{"formula": "monoclinic C₃H₅KO₄", "sg": "P2₁/c", "xc": "r2SCAN+rVV10", "elastic stiffness constant C11 [GPa]": 37.7, "elastic stiffness constant C12 [GPa]": 17.5, "elastic stiffness constant C13 [GPa]": 22.5, "elastic stiffness constant C22 [GPa]": 43.0, "elastic stiffness constant C23 [GPa]": 17.9, "elastic stiffness constant C33 [GPa]": 37.9}
{"formula": "Y2IrZn", "sg": "P21/m", "xc": "DFT (r2SCAN)", "elastic stiffness constant C44 [GPa]": 26.9, "elastic stiffness constant C55 [GPa]": 21.9, "elastic stiffness constant C66 [GPa]": 33.3, "elastic stiffness constant C15 [GPa]": 6.0, "elastic stiffness constant C25 [GPa]": 0.6, "elastic stiffness constant C35 [GPa]": 4.3}